Simulation summary

At the DFT-PBEsol level, wurtzite AlN with Mg on 12.5% of the cation sites and Hf on 12.5% of the cation sites (stress-free, one quasi-random Al36Mg6Hf6N48 cell, single domain) (remark: not checked against measurements) shows a piezoelectric stress coefficient e33 of 2.54 C/m², a piezoelectric stress coefficient e31 of -0.77 C/m², a piezoelectric stress coefficient e15 of -0.29 C/m² and an effective piezoelectric stress coefficient e31,f of a clamped film of -2.14 C/m².
At the DFT-PBEsol level, wurtzite ZnO with Li on 8.33% of the cation sites and B on 8.33% of the cation sites (stress-free, one quasi-random Zn40Li4B4O48 cell, single domain) (remark: not checked against measurements) shows a piezoelectric stress coefficient e33 of 1.34 C/m², a piezoelectric stress coefficient e31 of -0.39 C/m², a piezoelectric stress coefficient e15 of -0.41 C/m² and an effective piezoelectric stress coefficient e31,f of a clamped film of -0.99 C/m².
At the r2SCAN+rVV10 level, wurtzite Al0.67Sc0.33N with Gd on 4.17% of the cation sites (stress-free, one quasi-random Al30Sc16Gd2N48 cell, single domain) (remark: not checked against measurements) shows a piezoelectric stress coefficient e33 of 2.58 C/m², a piezoelectric stress coefficient e31 of -0.74 C/m², a piezoelectric stress coefficient e15 of -0.26 C/m² and an effective piezoelectric stress coefficient e31,f of a clamped film of -2.46 C/m².
According to DFT (r2SCAN), w-Al0.67Sc0.33N:La with La at 16.7% of cation sites ((0001) film, biaxial strain ε = +3%, one Al24Sc16La8N48 quasirandom cell, no domain walls) (remark: not checked against measurements) has a piezoelectric stress coefficient e33 of 2.55 C/m², a piezoelectric stress coefficient e31 of -0.55 C/m², a piezoelectric stress coefficient e15 of -0.26 C/m² and an effective piezoelectric stress coefficient e31,f of a clamped film of -2.17 C/m².
At the hybrid DFT (HSE06) level, wurtzite Al0.67Sc0.33N co-doped with Be on 4.17% of cation sites and O on 4.17% of anion sites (unstressed single-domain crystal, disorder represented by a single Al30Sc16Be2N46O2 quasirandom cell) (remark: not checked against measurements) shows a piezoelectric stress coefficient e33 of 2.60 C/m², a piezoelectric stress coefficient e31 of -0.66 C/m², a piezoelectric stress coefficient e15 of -0.22 C/m² and an effective piezoelectric stress coefficient e31,f of a clamped film of -2.29 C/m².
According to DFT (LDA), Ge-doped polar orthorhombic ZrO2 (Pca2₁) with Ge on 6.25% of cation sites (Zr30Ge2O64 SQS (one configuration), (001) film, in-plane strain +1% biaxial, single domain, long axis labelled 1, polarization axis labelled 3 with its sense taken from the fluorite parent) (remark: not checked against measurements) has a piezoelectric stress coefficient e33 of -2.16 C/m², a piezoelectric stress coefficient e31 of -2.13 C/m², a piezoelectric stress coefficient e32 of -2.06 C/m², a piezoelectric stress coefficient e15 of -0.36 C/m² and a piezoelectric stress coefficient e24 of 0.92 C/m².
At the r2SCAN+rVV10 level, Ce-doped polar orthorhombic ZrO2 (Pca2₁) with Ce on 12.5% of cation sites (Zr28Ce4O64 SQS (one configuration), (111) film, in-plane strain -2% biaxial, single domain, long axis labelled 1, polarization axis labelled 3 with its sense taken from the fluorite parent) (remark: not checked against measurements) shows a piezoelectric stress coefficient e33 of -2.42 C/m², a piezoelectric stress coefficient e31 of -1.06 C/m², a piezoelectric stress coefficient e32 of -2.00 C/m², a piezoelectric stress coefficient e15 of -0.05 C/m² and a piezoelectric stress coefficient e24 of 0.84 C/m².
According to DFT (r2SCAN), HfO2:Sc (Pca2₁, 6.25% cation-site substitution, 1.56% of O sites vacant for charge balance) (Hf30Sc2O63 SQS (one configuration), (001) film, in-plane strain -1% biaxial, single domain, long axis labelled 1, polarization axis labelled 3 with its sense taken from the fluorite parent) (remark: not checked against measurements) has a piezoelectric stress coefficient e33 of -0.83 C/m², a piezoelectric stress coefficient e31 of -1.17 C/m², a piezoelectric stress coefficient e32 of -1.31 C/m², a piezoelectric stress coefficient e15 of -0.14 C/m² and a piezoelectric stress coefficient e24 of 0.68 C/m².
According to DFT (r2SCAN), wurtzite GaN with Dy on 4.17% of the cation sites (stress-free, one quasi-random Ga46Dy2N48 cell, single domain) (remark: not checked against measurements) has a piezoelectric stress coefficient e33 of 0.82 C/m², a piezoelectric stress coefficient e31 of -0.43 C/m², a piezoelectric stress coefficient e15 of -0.29 C/m² and an effective piezoelectric stress coefficient e31,f of a clamped film of -0.65 C/m².
According to DFT (r2SCAN), HfO2:Yb (Pca2₁, 12.5% cation-site substitution, 3.12% of O sites vacant for charge balance) (no applied stress, random alloy modelled by one Hf28Yb4O62 SQS, single-domain, axis convention: 1 the longest axis, 3 parallel to P on the fluorite-referenced branch) (remark: not checked against measurements) has a piezoelectric stress coefficient e33 of -0.62 C/m², a piezoelectric stress coefficient e31 of -0.52 C/m², a piezoelectric stress coefficient e32 of -1.02 C/m², a piezoelectric stress coefficient e15 of 0.10 C/m² and a piezoelectric stress coefficient e24 of 0.64 C/m².
At the DFT (LDA) level, La- and P-codoped o-Hf0.5Zr0.5O2 (Pca2₁), La at 6.25% and P at 6.25% of the cation sublattice (no applied stress, random alloy modelled by one Hf14Zr14La2P2O64 SQS, single-domain, axis convention: 1 the longest axis, 3 parallel to P on the fluorite-referenced branch) (remark: not checked against measurements; the polar phase is strongly distorted; a more distorted form of the stress-free polar phase is lower; functionals disagree widely) shows a piezoelectric stress coefficient e33 of -2.12 C/m².
According to DFT (r2SCAN), w-Ga0.75Sc0.25N with 6.25% O on the anion sublattice and 2.08% compensating vacancies on the cation sublattice (unstressed single-domain crystal, disorder represented by a single Ga35Sc12N45O3 quasirandom cell) (remark: not checked against measurements) has a piezoelectric stress coefficient e33 of 1.44 C/m², a piezoelectric stress coefficient e31 of -0.56 C/m², a piezoelectric stress coefficient e15 of -0.26 C/m² and an effective piezoelectric stress coefficient e31,f of a clamped film of -1.20 C/m².
At the DFT (LDA) level, magnesium- and silicon-codoped wurtzite AlN, with 12.5% and 12.5% of cation sites occupied, respectively (unstressed single-domain crystal, disorder represented by a single Al36Mg6Si6N48 quasirandom cell) (remark: not checked against measurements) shows a piezoelectric stress coefficient e33 of 1.62 C/m², a piezoelectric stress coefficient e31 of -0.65 C/m², a piezoelectric stress coefficient e15 of -0.37 C/m² and an effective piezoelectric stress coefficient e31,f of a clamped film of -1.18 C/m².
At the DFT (r2SCAN) level, w-ZnO with 2.08% S on the anion sublattice (fully relaxed Zn48O47S supercell, single-domain) (remark: not checked against measurements) shows a piezoelectric stress coefficient e33 of 1.24 C/m², a piezoelectric stress coefficient e31 of -0.62 C/m², a piezoelectric stress coefficient e15 of -0.49 C/m² and an effective piezoelectric stress coefficient e31,f of a clamped film of -1.25 C/m².
At the hybrid DFT (HSE06) level, HfO2:Cr (Pca2₁, 6.25% cation-site substitution, 1.56% of O sites vacant for charge balance) (no applied stress, random alloy modelled by one Hf30Cr2O63 SQS, single-domain, axis convention: 1 the longest axis, 3 parallel to P on the fluorite-referenced branch) (remark: not checked against measurements) shows a piezoelectric stress coefficient e33 of -1.40 C/m², a piezoelectric stress coefficient e31 of -1.64 C/m², a piezoelectric stress coefficient e32 of -1.23 C/m², a piezoelectric stress coefficient e15 of -0.33 C/m² and a piezoelectric stress coefficient e24 of 0.44 C/m².
According to DFT (LDA), magnesium- and silicon-codoped wurtzite AlN, with 16.7% and 16.7% of cation sites occupied, respectively ((0001) film, biaxial strain ε = +1%, one Al32Mg8Si8N48 quasirandom cell, no domain walls) (remark: not checked against measurements) has a piezoelectric stress coefficient e33 of 1.79 C/m², a piezoelectric stress coefficient e31 of -0.58 C/m², a piezoelectric stress coefficient e15 of -0.29 C/m² and an effective piezoelectric stress coefficient e31,f of a clamped film of -1.22 C/m².
At the r2SCAN+rVV10 level, beryllium- and tin-codoped wurtzite GaN, with 12.5% and 12.5% of cation sites occupied, respectively (unstressed single-domain crystal, disorder represented by a single Ga36Be6Sn6N48 quasirandom cell) (remark: not checked against measurements) shows a piezoelectric stress coefficient e33 of 0.89 C/m², a piezoelectric stress coefficient e31 of -0.45 C/m², a piezoelectric stress coefficient e15 of -0.29 C/m² and an effective piezoelectric stress coefficient e31,f of a clamped film of -0.69 C/m².
At the DFT (r2SCAN) level, HfO2:Cr (Pca2₁, 18.8% cation-site substitution, 4.69% of O sites vacant for charge balance) (no applied stress, random alloy modelled by one Hf26Cr6O61 SQS, single-domain, axis convention: 1 the longest axis, 3 parallel to P on the fluorite-referenced branch) (remark: not checked against measurements) shows a piezoelectric stress coefficient e33 of -1.72 C/m², a piezoelectric stress coefficient e31 of -1.28 C/m², a piezoelectric stress coefficient e32 of -1.24 C/m², a piezoelectric stress coefficient e15 of -0.30 C/m² and a piezoelectric stress coefficient e24 of 0.36 C/m².
At the r2SCAN+rVV10 level, Zn-doped wurtzite Al0.67Sc0.33N with 6.25% cation substitution and compensating N vacancies on 2.08% of N sites (unstressed single-domain crystal, disorder represented by a single Al29Sc16Zn3N47 quasirandom cell) (remark: not checked against measurements) shows a piezoelectric stress coefficient e33 of 2.52 C/m², a piezoelectric stress coefficient e31 of -0.68 C/m², a piezoelectric stress coefficient e15 of -0.26 C/m² and an effective piezoelectric stress coefficient e31,f of a clamped film of -2.28 C/m².
At the DFT (LDA) level, w-AlN:Sb with Sb at 33.3% of cation sites (unstressed single-domain crystal, disorder represented by a single Al32Sb16N48 quasirandom cell) (remark: not checked against measurements; the gap is narrow, which makes responses unsure; functionals disagree widely) shows a piezoelectric stress coefficient e33 of 1.30 C/m².
According to DFT (r2SCAN), Ti-doped polar orthorhombic Hf0.5Zr0.5O2 (Pca2₁) with Ti on 6.25% of cation sites (Hf15Zr15Ti2O64 SQS (one configuration), (111) film, in-plane strain +1% biaxial, single domain, long axis labelled 1, polarization axis labelled 3 with its sense taken from the fluorite parent) (remark: not checked against measurements) has a piezoelectric stress coefficient e33 of -1.77 C/m², a piezoelectric stress coefficient e31 of -3.33 C/m², a piezoelectric stress coefficient e32 of -2.18 C/m², a piezoelectric stress coefficient e15 of -0.61 C/m² and a piezoelectric stress coefficient e24 of 0.61 C/m².
At the DFT (LDA) level, wurtzite AlN co-doped with Ti on 2.08% of cation sites and C on 2.08% of anion sites (unstressed single-domain crystal, disorder represented by a single Al47TiCN47 quasirandom cell) (remark: not checked against measurements) shows a piezoelectric stress coefficient e33 of 1.68 C/m², a piezoelectric stress coefficient e31 of -0.66 C/m², a piezoelectric stress coefficient e15 of -0.34 C/m² and an effective piezoelectric stress coefficient e31,f of a clamped film of -1.19 C/m².
According to DFT (r2SCAN), w-Al0.75Sc0.25N:B with B at 8.33% of cation sites ((0001) film, biaxial strain ε = -2%, one Al32Sc12B4N48 quasirandom cell, no domain walls) (remark: not checked against measurements) has a piezoelectric stress coefficient e33 of 1.63 C/m², a piezoelectric stress coefficient e31 of -0.64 C/m², a piezoelectric stress coefficient e15 of -0.42 C/m² and an effective piezoelectric stress coefficient e31,f of a clamped film of -1.33 C/m².
At the hybrid DFT (HSE06) level, wurtzite Al0.67Sc0.33N with O on 12.5% of the anion sites and compensating vacancies on 4.17% of the cation sites (stress-free, one quasi-random Al30Sc16N42O6 cell, single domain) (remark: not checked against measurements) shows a piezoelectric stress coefficient e33 of 2.44 C/m², a piezoelectric stress coefficient e31 of -0.61 C/m², a piezoelectric stress coefficient e15 of -0.21 C/m² and an effective piezoelectric stress coefficient e31,f of a clamped film of -2.14 C/m².
According to DFT-PBEsol, polar orthorhombic (Pca21) HfO2 with Sr on 3.12% of the cation sites and compensating vacancies on 1.56% of the O sites ((001) film at +1% biaxial strain, one quasi-random Hf31SrO63 cell, single domain, axis 1 the long one and 3 along the polarization as counted from fluorite) (remark: not checked against measurements) has a piezoelectric stress coefficient e33 of -1.61 C/m², a piezoelectric stress coefficient e31 of -2.00 C/m², a piezoelectric stress coefficient e32 of -1.60 C/m², a piezoelectric stress coefficient e15 of -0.38 C/m² and a piezoelectric stress coefficient e24 of 0.51 C/m².
According to DFT (LDA), zinc- and hafnium-codoped wurtzite AlN, with 8.33% and 8.33% of cation sites occupied, respectively ((0001) film, biaxial strain ε = +2%, one Al40Zn4Hf4N48 quasirandom cell, no domain walls) (remark: not checked against measurements) has a piezoelectric stress coefficient e33 of 2.45 C/m², a piezoelectric stress coefficient e31 of -0.62 C/m², a piezoelectric stress coefficient e15 of -0.22 C/m² and an effective piezoelectric stress coefficient e31,f of a clamped film of -1.78 C/m².
At the DFT (r2SCAN) level, w-Al0.67Sc0.33N:La with La at 8.33% of cation sites (unstressed single-domain crystal, disorder represented by a single Al28Sc16La4N48 quasirandom cell) (remark: not checked against measurements) shows a piezoelectric stress coefficient e33 of 2.32 C/m², a piezoelectric stress coefficient e31 of -0.60 C/m², a piezoelectric stress coefficient e15 of -0.41 C/m² and an effective piezoelectric stress coefficient e31,f of a clamped film of -1.90 C/m².
According to hybrid DFT (HSE06), polar orthorhombic (Pca21) HfO2 with Al on 6.25% of the cation sites, Ce on 3.12% of the cation sites and compensating vacancies on 1.56% of the O sites (stress-free, one quasi-random Hf29Al2CeO63 cell, single domain, axis 1 the long one and 3 along the polarization as counted from fluorite) (remark: not checked against measurements) has a piezoelectric stress coefficient e33 of -1.40 C/m², a piezoelectric stress coefficient e31 of -1.73 C/m², a piezoelectric stress coefficient e32 of -1.34 C/m², a piezoelectric stress coefficient e15 of -0.23 C/m² and a piezoelectric stress coefficient e24 of 0.62 C/m².
According to DFT-PBEsol, zinc- and titanium-codoped wurtzite AlN, with 16.7% and 16.7% of cation sites occupied, respectively ((0001) film, biaxial strain ε = +3%, one Al32Zn8Ti8N48 quasirandom cell, no domain walls) (remark: not checked against measurements) has a piezoelectric stress coefficient e33 of 2.80 C/m², a piezoelectric stress coefficient e31 of -0.38 C/m², a piezoelectric stress coefficient e15 of -0.09 C/m² and an effective piezoelectric stress coefficient e31,f of a clamped film of -2.14 C/m².
At the DFT (r2SCAN) level, w-Al0.83Sc0.17N with 6.25% O on the anion sublattice and 2.08% compensating vacancies on the cation sublattice (unstressed single-domain crystal, disorder represented by a single Al39Sc8N45O3 quasirandom cell) (remark: not checked against measurements) shows a piezoelectric stress coefficient e33 of 2.19 C/m², a piezoelectric stress coefficient e31 of -0.65 C/m², a piezoelectric stress coefficient e15 of -0.26 C/m² and an effective piezoelectric stress coefficient e31,f of a clamped film of -1.63 C/m².
According to DFT-PBEsol, polar orthorhombic (Pca21) HfO2 with In on 6.25% of the cation sites and compensating vacancies on 1.56% of the O sites ((111) film at -2% biaxial strain, one quasi-random Hf30In2O63 cell, single domain, axis 1 the long one and 3 along the polarization as counted from fluorite) (remark: not checked against measurements) has a piezoelectric stress coefficient e33 of -1.45 C/m², a piezoelectric stress coefficient e31 of -1.10 C/m², a piezoelectric stress coefficient e32 of -1.27 C/m², a piezoelectric stress coefficient e15 of -0.05 C/m² and a piezoelectric stress coefficient e24 of 0.71 C/m².
According to hybrid DFT (HSE06), Ce-doped Pca21 HfO2, 12.5% of cation sites, with (100)-layered dopants occupying adjacent cation planes in sequence (unstressed Hf28Ce4O64 supercell, single-domain, long axis labelled 1, positive 3 along the polarization relative to the fluorite parent phase) (remark: not checked against measurements) has a piezoelectric stress coefficient e33 of -1.60 C/m², a piezoelectric stress coefficient e31 of -1.89 C/m², a piezoelectric stress coefficient e32 of -1.62 C/m², a piezoelectric stress coefficient e15 of -0.29 C/m² and a piezoelectric stress coefficient e24 of 0.54 C/m².